Simulation summary

| Crystal | Space group | Functional | Result |
|---|---|---|---|
| AuGaTe3 | P-1, No. 2 | r2SCAN+rVV10 | shear modulus 11.6 GPa; Young's modulus 29.9 GPa; Poisson ratio 0.29; density 7.19 g/cm³; hydrostatic bulk modulus 18.2 GPa; universal anisotropy index 8.0 |
| LaPd2Ag | Pmmn, No. 59 | r2SCAN | mean interband ε2 from 800 to 2500 nm 26 |